Crystal, Symmetry, Case, Functional, Remark, Result
SrAuAs, P-6m2, -, MS-PBEl, -, N(E) within ~0.2 eV of EF 0.253 states/eV per atom; mean Fermi speed 3.776 10⁵ m/s
tetragonal ZnTl2SnAs4, I-42m, -, MACE-MPA-0 (machine-learned potential), -, bulk elastic modulus 51 GPa
monoclinic Ba2CuAuO4, C2/m, -, CAM-B3LYP, -, calculated smallest direct gap 5.949 eV; Voigt–Reuss–Hill shear modulus 29.43 GPa; E_VRH 78.83 GPa; ν (Hill average) 0.339; longitudinal wave speed cL in a polycrystal 4.130 km/s; isotropic aggregate VS 2.038 km/s
tetragonal Ti3Ir2Pt, P4/mmm, +1.2% biaxial strain in the (001) plane, PET-OMAD-S (machine-learned potential), without LO-TO splitting, highest-frequency Γ mode without LO–TO splitting 293 cm^-1